Computed values

clean Ge(001)-(2×1), reaction As (second layer) + Ge (top layer) → As (top layer) + Ge (second layer) (direct exchange between the top two layers; the two bonded atoms swap places directly, with no adatom or vacancy to help), 2.56 nm² slab cell; RPBE//r2SCAN+rVV10 (remark: not checked against measurements); Δ<sub>r</sub>E -0.43 eV